Calculations on an isolated neutral Mg–Ta atom pair (spin treatment: unrestricted, state: lowest found) with scalar-relativistic ωB97M-V (remark: unlike r2SCAN's) yield a net number of unpaired spins (0.3 Å apart) of 1, a net number of unpaired spins (0.6 Å apart) of 1, a net number of unpaired spins (2.4 Å apart) of 3 and a net number of unpaired spins (2.6 Å apart) of 3. Calculations on an isolated neutral Zr–Pt atom pair (collision: head-on, energy: CM frame, electronic state: lowest found) with scalar-relativistic Hartree-Fock (remark: not checked against measurements; lacks spin-orbit coupling, which matters here) yield a distance of closest approach (at 1 eV) of 1.878 Å, a distance of closest approach (at 3 eV) of 1.812 Å, a distance of closest approach (at 10 eV) of 1.639 Å, a distance of closest approach (at 30 eV) of 1.432 Å and a distance of closest approach (at 100 eV) of 1.182 Å. Calculations on a Cl atom (bonded to Si of the surface; accepting an H bond from N) of reacted SiH2Cl2 (split into ClH4NSi (with NH2 from the slab, with no bond to the surface) and Cl (on Si)) on (2×1)-reconstructed Si(100) surface with one Si–NH₂ and one Si–H per dimer, all Si–NH₂ on the same side of the row (θ = 0.85 nm⁻²) with HSE06 ΔSCF on r²SCAN+rVV10 geometries (remark: its lab check passed, but had no case like this; other products may be lower) yield a core-level Cl 2p3/2 binding energy (from the vacuum level of the adsorbate-free surface, calibrated to one measured line) of 203.42 eV. Calculations on the reaction CH2C(O)CHC(C)O* → CH2C(O)CHCC* + O* on Ru(10-11) with r²SCAN+rVV10//rev-vdW-DF2 (remark: the same calculation in rev-vdW-DF2 missed its lab check) yield an activation barrier from the adsorbed reactant of 1.10 eV. With rev-vdW-DF2, we obtain for adsorbed CH₃CH₂C on Si-terminated tetragonal MoSi₂(112) (remark: this method missed its lab check) a formation energy (against CH4(g) and H2(g)) of 1.90 eV. Calculations on a surface Si atom (bonded to 4 Ni and Si, and to Mo of the adsorbate; level with the adsorbate-free surface's top heavy atom) beside reacted Mo(CO)6 (split into C5MoO5 (on Ni and Si) and CO (on Ni)) on bare NiSi(010), in the setting Pnma, whose b is the shortest axis (coverage 0.89 per nm²) with RPBE ΔSCF on r²SCAN+rVV10 geometries (remark: its lab check passed, but had no case like this; the thin slab distorts; the surface is metastable, as it has a lower form; other products may be lower) yield a core-level Si 2p3/2 binding energy (from the Fermi level, calibrated to one measured line) of 99.44 eV and a core-level Si 2p3/2 binding-energy shift (relative to the substrate's own line) of -0.23 eV. Calculations on the O interstitial near the amorphous Al₂O₃/bixbyite In₂O₃(001) interface (1.9 Å into the amorphous Al2O3 from interface 2, bonded to 2 Al + 1 In at charge +2, bonded to 4 Al at charge -2, Fermi level at the VBM of bixbyite In2O3, against O2 molecules) with HISS (remark: one site in one model; the defect moves or rebonds away from this site; its depth differs with its charge; a lower state of another sort isn't counted; not checked against measurements) yield a formation energy (charge +2) of -1.21 eV. Calculations on the gas-phase dissociative ionization e⁻ + TeMe → Te⁺ + CH3 + 2 e⁻ with CCSD(T)//ωB97X-D3(BJ) (remark: not checked against measurements) yield a thermochemical threshold energy at 0 K of 11.05 eV. With DLPNO-CCSD(T)/CBS//B3LYP-D4 plus ωB97M-V/SMD solvation, we obtain for HF-mediated Si–O bond scission in the SiO₂ model cluster Si(OH)₂F-OSiH₃ in water (microsolvated by 3 extra waters, 1 mol/L etchant, associative route) (remark: this method missed its lab check; the change with temperature is unreliable) a log10 of the Eyring rate per bond in s⁻¹ (80 °C, 1 mol/L of etchant) of 3.6. Calculations on the reaction Ta(NtBu)(NMe2)3 → Ta(NMe2)3* + NtBu* (Ta(NtBu)(NMe2)3 = (tert-butylimido)tris(dimethylamido)tantalum) on bare Mo(110) (1.12 nm² cell) with r²SCAN+rVV10 (remark: crowded by its periodic images) yield a Ta-N distance at the transition state (a bond that the reaction breaks) of 2.76 Å and a lower bound on the transition state's imaginary frequency of 96 cm-1. With HSE, we obtain for a pair made of a magnesium substitutional on silicon and a nitrogen substitutional on oxygen in alpha-quartz SiO₂ (charge +1, spin 1, about C1 symmetry, nucleus: N with 1 O at 1.25 Å and 1 Si at 1.93 Å, part of the defect and with the most spin) an isotropic ¹⁴N hyperfine coupling a of 48.7 MHz, an axial ¹⁴N hyperfine coupling b (A∥ = a + 2b) of -19.5 MHz, a quadrupole coupling eQVzz/h of ¹⁴N of 2.84 MHz, a field-gradient asymmetry η of 0.55, a net spin on the atom (in its Voronoi cell) of 1.375 electrons and a net s spin on the atom (in its PAW sphere) of 0.051 electrons. Calculations on an isolated pair of neutral F and Zn atoms (lowest electronic state found, head-on collision, by centre-of-mass energy) with scalar-relativistic PBE0 (remark: not checked against measurements) yield a distance of closest approach (at 1 eV) of 1.369 Å, a distance of closest approach (at 3 eV) of 1.311 Å, a distance of closest approach (at 10 eV) of 1.190 Å, a distance of closest approach (at 30 eV) of 1.027 Å, a distance of closest approach (at 100 eV) of 0.806 Å and a distance of closest approach (at 300 eV) of 0.592 Å. With r²SCAN + spin-orbit coupling, we obtain for LaIr₅ [#191] (after r2SCAN structural relaxation) a ballistic conductance per area (across the (0001) plane) of 0.921 ×10¹⁵ S/m², a ballistic conductance per area (across the (10-10) plane) of 0.583 ×10¹⁵ S/m², a ballistic conductance per area (across the (11-20) plane) of 0.591 ×10¹⁵ S/m² and a ballistic conductance per area (across the (10-11) plane) of 0.806 ×10¹⁵ S/m². With r²SCAN, we obtain for an O atom (neighbours Ga at 1.83 Å (which has 3 O), Ga at 1.91 Å (5 O), Ga at 1.93 Å (5 O); 2.63 Å from the defect) at an O vacancy (charge +1; the missing O was bonded to 4 Ga; nearest metals Ga at 1.9 Å, Ga at 2.2 Å, Ga at 2.3 Å, Ga at 2.4 Å and Ga at 3.5 Å) in amorphous In-Ga mixed oxide with a molar In-to-Ga ratio of 1:5 (remark: a learned potential made the glass; it may ionize in a larger cell; this form is never the stable one in HSE06) a net s spin on the atom (in its PAW sphere) of 0.008 electrons and a net p spin on the atom (in its PAW sphere) of 0.045 electrons. With PBEsol on r²SCAN geometries, we obtain for a single interstitial Cu atom in a-Ge₂As₃Se₅ (total cell charge 0, mean over cells of the lowest-energy site) (remark: not checked against measurements; a learned potential made the glass; the guest binds to a flaw of the glass in some cells; charge or spin leaves the guest in some cells) a solution energy (against bulk Cu) of 0.24 eV and a solution energy (against a free Cu atom) of -3.84 eV. Calculations on an H atom (of a hydroxyl; nearest O at 0.990 and 1.85 Å; its O has Zn at 1.96 Å (which has 4 O), Zn at 1.99 Å (4 O), Zn at 2.16 Å (5 O)) at an O vacancy holding two H (charge +2; as one H on metal and a hydroxyl; the missing O was bonded to 2 Ga and 1 Zn; nearest metals Ga at 1.8 Å, Zn at 1.9 Å, Ga at 2.4 Å, In at 2.8 Å and Zn at 3.6 Å) in amorphous phase of InGaZnO₄ (270 K/ps quench) with LAK on r²SCAN geometries (remark: such values missed their lab check, which had only other elements; a learned potential made the glass; includes a lasting rearrangement of the glass) yield a quadrupole coupling C_Q of ²H of 0.219 MHz and a field-gradient asymmetry η of 0.03. With ωB97M-V//PBE0-D3(BJ), we obtain for the gas-phase reaction Hf(NMe2)4(NH3) → Hf(NMe2)4 + NH3 (remark: not checked against measurements) a bond dissociation enthalpy at 298 K of 44.2 kJ/mol, a Gibbs energy of reaction at 298 K and 1 bar of 0.0 kJ/mol, a Gibbs energy of reaction at 500 K and 1 bar of -29 kJ/mol and a Gibbs energy of reaction at 700 K and 1 bar of -58 kJ/mol. With r²SCAN+rVV10, we obtain for one Kr atom in hydrogenated amorphous silicon carbonitride (SiCN:H) with 21% H (modelled as Si46N32C26H28) (at one cell's bottleneck, in a ring of 8 Si, 4 C and 4 N atoms, centred 1.57 Å from the nearest atom of the undisturbed glass, closest contact Kr to H 2.20 Å) (remark: the glass is a bond-switching model) a length of the hop over the barrier of 5.7 Å, a largest net move of an atom of the glass in the hop over the barrier of 1.0 Å, a barrier of that single hop from its shallower side (at coarser settings) of 0.19 eV and a barrier of that single hop from its deeper side (at coarser settings) of 3.03 eV. Calculations on an O atom (bonded to 1 In and 2 Ga; 3.96 Å from the defect) at interstitial H (charge -1; as H on metal; nearest metals Ga at 1.5 Å, In at 2.3 Å, In at 2.9 Å, In at 3.1 Å and In at 3.3 Å) in amorphous indium gallium zinc oxide with an atomic ratio of In:Ga:Zn = 2:1:1 with r²SCAN (remark: not checked against measurements; a learned potential made the glass; usually not the lowest form at this charge; includes a lasting rearrangement of the glass; without the cell's charged background, about 0.2 eV higher per unit of positive charge; with the core hole its sign may differ) yield an initial-state O 1s binding-energy shift (relative to its element's mean in the defect-free film) of -0.02 eV and an initial-state O 1s binding-energy shift (relative to the same atom without the defect) of -0.02 eV. With PBE0-D3(BJ)/SMD//B3LYP-D4, we obtain for Si–N bond cleavage by aqueous OH⁻ in the silicon nitride cluster model Si(NH₂)₂F-NH₂ (microsolvated by 3 extra waters, 1 mol/L etchant, associative route) (remark: this method missed its lab check; the change with temperature is unreliable; ωB97M-V's Si-N barriers are far below those from measured etch rates) a log10 of the Eyring rate per bond in s⁻¹ (80 °C, 1 mol/L of etchant) of 1.6. With r²SCAN ΔSCF on HSE06+D3(BJ) geometries, we obtain for a Si atom (bonded to 4 O at 1.61 to 1.62 Å; 7.1 Å into the amorphous SiO2 from the interface) in a stack of amorphous SiO2 on monolayer MoS2 (remark: atoms' shifts narrowly missed their lab check; one small model of the interface; the frozen core made Si's shifts 12% too large in test molecules) a core-level Si 2p binding-energy shift (relative to the mean line inside the amorphous SiO2) of -0.08 eV. With HISS + transition-state theory with a kT/h prefactor, we obtain for missing O atom near the interface of an Al₂O₃ film on Al₀.₂₅Ga₀.₇₅N(0001) (0.8 Å into the amorphous Al2O3 from interface 1, the Ga face, (0001), of Al0.25Ga0.75N against Al2O3, total charge 0, reaction: the O vacancy + H2 → 2 H on its cations) (remark: one path at one site in one model; an end point may not be fully relaxed; more than one step, with one saddle converged; not checked against measurements) a log10 of the zero-point-corrected forward rate per second (at 125 °C) of 5.2 and a log10 of the zero-point-corrected forward rate per second (at 400 °C) of 8.6. With rev-vdW-DF2, we obtain for the reaction Cu(acac)2* → Cu(CH3C(O)CHC(CH2)O)(acac)* + H* on Al-terminated θ-CuAl2(001) precovered with 2.7 C2H5 per nm² (1.83 nm² cell, acac: acetylacetonate) (remark: this method missed its lab check on clean surfaces' barriers; the surface itself rearranges) an energy of the transition state relative to the gas-phase reactant of -3.58 eV and an energy of the transition state less that on the clean surface, both relative to the gas of -0.07 eV. Calculations on Ta in place of one Rh atom 1.8 Å below the Rh(100) surface with RPBE on rescaled rev-vdW-DF2 geometries (remark: the same calculation in rev-vdW-DF2 missed its lab check on pure metals) yield a substitution energy (Ta taken from solid Ta, Rh returned to solid Rh) of -2.39 eV and a segregation energy (from the like site 3.7 Å deep, negative if this site is favored) of -0.53 eV. Calculations on an isolated neutral Mo–Lu atom pair (zero of energy at infinitely separated atoms, lowest electronic state obtained) with scalar-relativistic MP2 (remark: not checked against measurements; less sure, as one determinant describes the pair poorly) yield an interaction energy (1.8 Å apart) of 1.249 eV and an interaction energy (2 Å apart) of -0.951 eV. Calculations on a bismuth substitutional on zirconium in zircon-type ZrSiO₄ (optimal growth conditions for doping, Bi at -1.9 eV and Zr at -9.29 eV on a chemical-potential scale where the pure elements are 0) with r²SCAN with HSE06 band edges (remark: not checked against measurements) yield a formation energy with Fermi level at valence band top (charge +1) of 0.24 eV, a formation energy with Fermi level at valence band top (charge 0) of 2.02 eV, a formation energy with Fermi level at valence band top (charge -1) of 4.11 eV and a formation energy with Fermi level in mid gap of 0.89 eV. With HSE06 on r²SCAN+rVV10 geometries, we obtain for an antiparallel bilayer of PtS2 in AbC AcB stacking (under a vertical pressure of 1 GPa, sites lettered from the bottom, anions in capitals) (remark: not checked against measurements) a calculated band gap of 1.84 eV. Calculations on the gas-phase dissociative electron attachment e⁻ + ZrCl3(NEtMe) → ZrCl2(NEtMe)⁻ + Cl with r²SCAN-D4//ωB97X-D3(BJ) (remark: not checked against measurements) yield a thermochemical threshold energy at 0 K of 4.42 eV. Calculations on the band of the bend of NH bonded to two Si (one mode per cell) at the reacting site before the step N-H* + SiH3(NiPr2) → N-SiH3* + HNiPr2 on NH₂/NH-terminated β-Si₃N₄(0001) (6.0 NH₂ nm⁻², 6.0 NH nm⁻²) (A_cell = 1.5 nm²) with rev-vdW-DF2 (remark: such values missed their lab check in r2SCAN+rVV10) yield a harmonic wavenumber of 1189 cm-1. Calculations on HfO₂:Ti (Pca2₁, Ti on 6.25% of cation sites) (ε = +1% (biaxial), (111) film, Hf₃₀Ti₂O₆₄ SQS supercell, uniform P reversal, oxygen moving across the cation planes via a Pbcm structure) with r²SCAN+rVV10 (remark: not checked against measurements) yield a switching barrier of 164.6 meV per formula unit, an energy of the reversed state relative to the start, with the dopants left in place of 1.9 meV per formula unit, a spontaneous polarization (half the charge switched along c) of 71.0 μC/cm² and a spontaneous polarization (normal to the film) of 41.0 μC/cm². With HSE06 ΔSCF on r²SCAN+rVV10 geometries, we obtain for a C atom (bonded to 3 H and Al; one of 2 alike) of intact adsorbed AlMe2Cl on AlN(0001) with 75% NH₂ and 25% NH₃ on the top-layer Al sites (θ = 1.00 nm⁻²) (remark: its lab check passed, but had no case like this; the slab has an unscreened polarization field; the slab's own field lowers the top's lines by roughly 0.55 eV against the substrate's) a core-level C 1s binding energy (from the vacuum level of the adsorbate-free surface, calibrated to one measured line) of 287.09 eV. With r²SCAN, we obtain for an O atom (bonded to 2 In, 1 Ga and 1 Zn; 2.79 Å from the defect) at an O vacancy holding one H (charge -1; as H on metal; the missing O was bonded to 2 In and 1 Zn; nearest metals In at 1.6 Å, In at 2.1 Å, In at 2.2 Å, Zn at 2.6 Å and Zn at 3.1 Å) in amorphous indium gallium zinc oxide with an atomic ratio of In:Ga:Zn = 3:1:1 (remark: such values missed their lab check; a learned potential made the glass; it may ionize in a larger cell; metals trap two of the electrons, and in HSE06 such forms are almost never as stable as charge +1) a quadrupole coupling C_Q of ¹⁷O of -2.16 MHz and a field-gradient asymmetry η of 0.53.